## a-InGaZnO$_4$ at a low density of 5.24 g/cm³, O atom (bonded to 1 In, 1 Ga and 1 Zn; 3.52 Å from the defect) at an O vacancy (charge +2; the missing O was bonded to 1 In, 1 Ga and 1 Zn; nearest metals In at 2.2 Å, Zn at 2.7 Å, Ga at 2.8 Å, Zn at 3.0 Å and Zn at 3.2 Å)
DFT-r2SCAN results
remark: such values missed their lab check; a learned potential made the glass
quadrupole coupling C_Q of ¹⁷O: -4.51 MHz
field-gradient asymmetry η: 0.50

## aniline adsorbed on bare Si(100), with buckled dimers (p(2×2)), molecular adsorption, coverage 0.85 nm⁻²
r²SCAN+rVV10 results
shortest bond from adsorbate N to surface Si: 2.08 Å
shortest bond from adsorbate C to surface Si: 1.95 Å
largest change in C-C bond length on adsorption: 0.113 Å
largest change in C-N bond length on adsorption: 0.076 Å
largest change in N-H bond length on adsorption: 0.012 Å

## vapor-phase conversion of RuF5 and SiH2Cl2 into RuHF4 and SiHCl2F by exchange of ligands
ωB97X-D3(BJ) results
reaction entropy at 298 K and 1 bar: 6.7 J/(mol K)
zero-point contribution to the reaction enthalpy: 0.0 kJ/mol

## polar orthorhombic ZrO$_2$ (space group Pca2₁), (101) film, ε$_{xx}$ = ε$_{yy}$ = +1%
r²SCAN+rVV10 results
mean Bader charge of Zr: 2.69 e
mean Bader charge of O: -1.35 e

## the Σ75 (7-51)[11-2] symmetric tilt grain boundary in diamond-cubic C
DFT-r2SCAN results
remark: not checked against measurements
work of separation: 8.46 J/m²

## amorphous oxide of Ga and Zn in the atomic ratio 5:1, H atom (neighbours Zn at 1.83 Å (which has 4 O); nearest O at 2.27 and 2.40 Å) with the most spin in its sphere at interstitial H (charge 0; as H on metal; nearest metals Zn at 1.8 Å, Zn at 2.3 Å, Ga at 2.5 Å, Ga at 2.9 Å and Ga at 3.1 Å)
HSE06 on r²SCAN geometries results
remark: a learned potential made the glass; this form is never the stable one in HSE06
net s spin on the atom (in its PAW sphere): 0.316 electrons

## a-In–Ga–Zn–O with cation ratio In:Ga:Zn = 2:3:1, O atom (bonded to 1 In, 1 Ga and 1 Zn; 2.82 Å from the defect) at interstitial H (charge -1; as H on metal; nearest metals Ga at 1.6 Å, In at 2.2 Å, Ga at 3.0 Å, Zn at 3.0 Å and Ga at 3.3 Å)
HSE06 on r²SCAN geometries results
remark: such values missed their lab check; a learned potential made the glass; usually not the lowest form at this charge; includes a lasting rearrangement of the glass
quadrupole coupling C_Q of ¹⁷O: 5.43 MHz

## GaN, Re on the Ga site, total spin moment of 1 μB in the +3 charge state and 2 μB in the +2 charge state
HISS results
remark: such barriers missed their lab check, and real ones can be far lower
classical capture barrier from the configuration-coordinate curves (hole capture at charge +2): 0.00 eV
Marcus capture barrier (hole capture at charge +2): 0.00 eV